Computed values

Task: estimate the DFT (PBE) result for C15 ThMg$_{2}$.
Answer: formation energy per atom 0.01 eV per atom
Experiment gives ThMg2 (phase not stated) a formation enthalpy of -7.5 kcal/mol (298 K).

Task: estimate the r2SCAN meta-GGA result for hexagonal NdBeSi [No. 194].
Answer: formation energy per atom -0.65 eV per atom

Task: estimate the PBE-D4 result for CAN-SiO$_{2}$ (365 K, 1.5 bar) (pure Xe).
Answer: −ΔH$_{ads}$ 38.8 kJ mol⁻¹, diffusion barrier 0.111 RT and log10 of the Henry coefficient in mmol g⁻¹ bar⁻¹ 1.67

Task: estimate the r2SCAN meta-GGA result for TlAsSe2 [P1].
Answer: density 6.01 g/cm3, decomposition energy (negative if stable) 9 meV per atom and cohesive energy (E$_{coh}$) 2.79 eV per atom

Task: estimate the RPBE harmonic vibrations result for Rh/Ir(111) at −2% strain, 180 °C.
Answer: vibrational frequency of the C–O stretch of CO on the atop site 2027 cm^-1

Task: estimate the r²SCAN+rVV10 result for BaTh3Ir2 [P6/mmm].
Answer: density 10.79 g/cm3, cohesive energy (E$_{coh}$) 6.72 eV per atom and total density of states (TDOS) at E$_{F}$ 0.862 per eV per atom

Q: What does r²SCAN+rVV10 give for YbPdSb [F-43m]?
A: The net magnetization is 0.00 μB/atom.

Q: What does r2SCAN meta-GGA give for monoclinic CsLi$_{2}$(OH)$_{3}$ [No. 11]?
A: The density is 3.22 g/cm3, the decomposition energy (negative if stable) is -21 meV per atom and the cohesive energy (E$_{coh}$) is 3.74 eV per atom.

Task: estimate the r²SCAN+D4 result for tetragonal AgCuI$_{2}$ [No. 129].
Answer: net magnetization 0.00 μB/atom

Task: estimate the r²SCAN+rVV10 result for InCl [P4/nmm].
Answer: formation energy per atom -0.98 eV per atom
In the lab, InCl (P213) shows a formation enthalpy of -186.2 kJ/mol (298.15 K).

Q: What does r²SCAN give for WS2 with 20% MoS2, doped with 10^20.6 cm⁻³ Nb, grown at 700 °C with anion share 0.8 (remark: in holes, at the solubility limit)?
A: The log10 of the doping limit per cubic centimeter is 20.60.

Task: estimate the r2SCAN meta-GGA result for a (201)-oriented antiperovskite SrPt$_{3}$P surface.
Answer: specific surface energy 0.88 J/m^2